Simulation summary

formula  space group  functional  isotropic shear modulus [GPa]  isotropic Young's modulus [GPa]  isotropic Poisson's ratio  elastic constant C11 [GPa]  elastic constant C12 [GPa]  elastic constant C13 [GPa]  experimental value
B6O  R-3m  BLYP  210  477  0.137  578  110  43.8  shear modulus 198 GPa (ceramic, 298 K, with <1% B2O3, extrapolated to zero porosity), Young's modulus 459 GPa (ceramic, 298 K, with <1% B2O3, extrapolated to zero porosity)
TiOCl  Pmmn, No. 59  vdW-DF3-opt2  32.5  77.9  0.198  152  5.2  17.7  -